First-principles data

1. monoclinic Sb<sub>6</sub>SeTe<sub>8</sub> (C2/m), two-dimensional structure, 1 layer: rVV10 hole mass (harmonic mean over directions) 0.432 m_e